With ωB97M-V//r2SCAN+rVV10, we obtain for CF4 adsorbed on hydroxylated α-quartz SiO2(0001) with 9.7 geminal OH groups per nm² (coverage 0.70 per nm², intact) (remark: the same calculation in r2SCAN+rVV10 missed its lab check) a binding energy to the surface (negative if bound) of -0.21 eV.